Simulation summary

Within harmonic transition-state theory on optB88-vdW//rev-vdW-DF2, the surface reaction OH(ads) → H(ads) + O(ads) on Al-terminated NiAl(100) (remark: the same calculation in rev-vdW-DF2 missed its lab check on barriers) is found to have a log10 of the forward rate constant in s⁻¹ (200 °C) of 6.8, a log10 of the forward rate constant in s⁻¹ (300 °C) of 7.9, a log10 of the forward rate constant in s⁻¹ (400 °C) of 8.7 and a log10 of the backward rate constant in s⁻¹ (300 °C, per site at unit coverages) of 1.8.

an isolated slab with 5 metal-atom layers built from bulk P21/c Hf₀.₅Zr₀.₅O₂ in the (111) orientation (alternating Hf and Zr planes, 3 HCl adsorbed per 49 Å² cell on each surface) was studied in r2SCAN on r2SCAN+rVV10 geometries (remark: not checked against measurements; sensitive to the arrangement of H), where its magnitude of the difference between its faces' vacuum levels equals 0.01 eV.

Within RPBE//rev-vdW-DF2, the reaction Ru(dmpd)2(g) + 7/3 H2O(g) → Ru(s) + 11/6 Hdmpd(g) + 7/6 CO2(g) + 7/3 H2(g) (Hdmpd: 2,4-dimethyl-1,3-pentadiene, dmpd: 2,4-dimethylpentadienyl) (remark: this method missed its lab check, putting depositions too far uphill) is found to have an electronic reaction energy of -0.59 eV, a reaction free energy with each gas at 1 bar (200 °C) of -2.58 eV, a reaction free energy with each gas at 1 bar (300 °C) of -2.90 eV and a reaction free energy with each gas at 1 bar (400 °C) of -3.23 eV.

Within PBEsol ΔSCF on HSE06 geometries, a Zr atom (bonded to 7 O at 1.98 to 2.39 Å; 2.9 Å from the defect's centre; 0.9 Å into the amorphous ZrO2 from the interface) at an O vacancy (charge +1; spin moment 1 μB; 2.8 Å into the amorphous ZrO2 from the interface) in a stack of a-ZrO₂ on a-SiO₂ (remark: atoms' shifts narrowly missed their lab check; one small model of the interface; the mean of any spin-split line; includes a wider rearrangement of the stack; atoms move off their sites) is found to have a core-level Zr 3d binding-energy shift (relative to the same atom without the defect) of -0.62 eV.

An O atom (bonded to 2 Ga and 1 Zn; 3.94 Å from the defect) at an O vacancy holding two H (charge +2; as one H on metal and a hydroxyl; the missing O was bonded to 3 Ga; nearest metals Ga at 1.8 Å, Ga at 2.0 Å, Ga at 2.2 Å, Ga at 3.1 Å and Zn at 3.6 Å) in a-GaZnO (Ga:Zn = 5:1) was studied in HSE06 on r2SCAN geometries (remark: such values missed their lab check; a learned potential made the glass), where its quadrupole coupling C_Q of ¹⁷O equals 5.44 MHz.

the gas-phase dissociative ionization e⁻ + MnCp(CO)(PH3) → MnCp(PH3)⁺ + CO + 2 e⁻ was studied in PBE0-D3(BJ)//ωB97X-D3(BJ) (remark: not checked against measurements; a ground state's spin is unsure), where its thermochemical threshold energy at 0 K equals 6.26 eV.

Within DD-PBE0 on HSE06 geometries, Co on B's site in BN (space group F-43m) (charge +1, spin 1/2, about Cs symmetry, nucleus: B with 4 N at 1.55 to 1.56 Å, 2.64 Å from the atom with the most spin, mean of 2 alike) is found to have an isotropic ¹¹B hyperfine coupling a of 6.00 MHz, an axial ¹¹B hyperfine coupling b (A∥ = a + 2b) of 1.32 MHz, a quadrupole coupling eQVzz/h of ¹¹B of 0.42 MHz and a net spin on the atom (in its Voronoi cell) of 0.006 electrons.

Within r2SCAN-D4//ωB97X-D3(BJ), the gas-phase protonolysis Mo(N(CH₃)₂)4 + HCOOH → Mo(N(CH₃)₂)3(HCOO) + HN(CH₃)₂ (remark: the same calculation in ωB97M-V missed its lab check on transition metals' reaction enthalpies) is found to have a reaction enthalpy at 298 K of -53.7 kJ/mol.

the reaction SiH2Cl2* → SiHCl2* + H* on Si-terminated IrSi(011) (axes b < a < c) precovered with 19.1 Ir per nm² (1.57 nm² cell) was studied in r2SCAN+rVV10//rev-vdW-DF2 (remark: the same calculation in rev-vdW-DF2 missed its lab check on clean surfaces' barriers; an adsorbed state may be short-lived; the saddle is mainly another motion than the bond's breaking), where its reverse activation barrier from the separately adsorbed products equals 2.19 eV.

a shorted capacitor of tetragonal (P4mm) PbZr0.5Ti0.5O3 (001) between Ru(0001) electrodes (11 cation planes thick, ending in PbO, ordered alloy, hcp Ru strained to fit the film, single domain, at the interface that the polarization points away from) was studied in r2SCAN+rVV10 (remark: not checked against measurements; an interface reacted), where its distance from the film's outermost cations to the electrode's first plane equals 2.65 Å, its buckling of the electrode's first plane equals 0.20 Å, its Bader charge of the nearer half of the electrode equals 2.59 e/nm², its mean Bader charge of the film's outermost O equals -1.09 e and its greatest height of the film's O beyond its outermost cations equals 1.28 Å.

Within optB86b-vdW on r2SCAN geometries, dissolved Bi in Re (space group P63/mmc) (remark: the same calculation in r2SCAN missed its lab check on differences between solutes) is found to have an equilibrium activation energy of diffusion by vacancies, from its most stable site of 4.53 eV.

Within hybrid DFT (HSE06), Si on C's site next to interstitial O in 4H-SiC (space group P63mc) (4H polytype, charge +1, spin 1/2, on the quasi-cubic site of C, about C1 symmetry, nucleus: O with 3 Si at 1.63 to 1.96 Å, part of the defect, 1.63 Å from the atom with the most spin) (remark: this charge is never the stable one) is found to have a principal ¹⁷O hyperfine value (smallest in size) of -62.1 MHz, a principal ¹⁷O hyperfine value (middle in size) of -62.7 MHz, a principal ¹⁷O hyperfine value (largest in size) of -98.8 MHz and a core-polarization part of the isotropic ¹⁷O hyperfine coupling of 8.86 MHz.

Within r2SCAN ΔSCF on r2SCAN+rVV10 geometries, a surface Cu atom (bonded to 8 Cu, and to Cl of the adsorbate; 0.1 Å above the adsorbate-free surface's top heavy atom; one of 5 alike) beside reacted SiH2Cl2 (split into ClH2Si (on Cu) and Cl (on Cu)) on clean Cu(100) surface (θ = 0.99 nm⁻²) (remark: its lab check passed, but had no case like this; other products may be lower) is found to have a core-level Cu 2p3/2 binding energy (from the Fermi level, calibrated to one measured line) of 932.54 eV, a core-level Cu 2p3/2 binding-energy shift (relative to the substrate's own line) of -0.26 eV, an initial-state part of the Cu 2p3/2 shift (relative to the substrate's own line) of -0.59 eV and a final-state (screening) part of the Cu 2p3/2 shift (relative to the substrate's own line) of 0.33 eV.

Within HSE06-D3(BJ)//r2SCAN+rVV10, the ligand transfer F* + PCl3 → Cl* + PFCl2, which hands Cl to a top Hf atom (originally bonded to 5 F and 3 O) on fluorinated m-HfO₂(1̄11) with 18.3 F/nm² (cell area 1.31 nm²) (remark: r2SCAN+rVV10 missed its lab check on barriers; a lower path may exist; other bonds change too; the product has a lower form; the starting site has a lower form; the surface is metastable, as it has a lower form) is found to have an overall barrier (largest rise from any state to a later one, desorption included) of 1.68 eV.

Within hybrid DFT (HSE06), germanium replacing aluminum in sapphire (Al₂O₃) (net magnetization 1 μB (q = -2), 0 μB (q = -3)) (remark: one charge is never the lowest (negative U)) is found to have a transition level above valence band (-2/-3) of 7.75 eV and a transition level below conduction band (-2/-3) of 0.37 eV.

Zinc replacing lanthanum in A-La₂O₃ (charge +2, spin 3/2, about C3v symmetry, nucleus: La with 7 O at 2.35 to 2.80 Å, 2.77 Å from the atom with the most spin, mean of 6 alike) was studied in r2SCAN on HSE06 geometries (remark: a lower, rearranged state exists; the ground state is unsure; the isotropic part lacks core polarization), where its isotropic ¹³⁹La hyperfine coupling a equals -5.62 MHz and its axial ¹³⁹La hyperfine coupling b (A∥ = a + 2b) equals -0.55 MHz.